DFT results

## vacancy-compensated, anion-doped Pca2₁ HfO2 with N on 3.12% of anion sites and 1.56% of O sites empty, epitaxial (001) film, in-plane biaxial strain of -2%, Hf32O61N2 supercell
r2SCAN results
remark: not checked against measurements
a lattice parameter: 5.138 angstrom
lattice parameter b: 4.931 angstrom
c: 5.143 angstrom

## Al vacancy near the interface of Si3N4 on the polar faces of Al0.25Ga0.75N, in Al0.25Ga0.75N, 3.9 Å from interface 2 (Al0.25Ga0.75N (000-1), N face, against Si3N4), 4 N neighbours
r2SCAN results
remark: one site in one model; a nearby site is lower; a lower state of another sort isn't counted; the same calculation in HSE06 missed its lab check
E(-1/-2) − EV, with EV of Al0.25Ga0.75N: 1.64 eV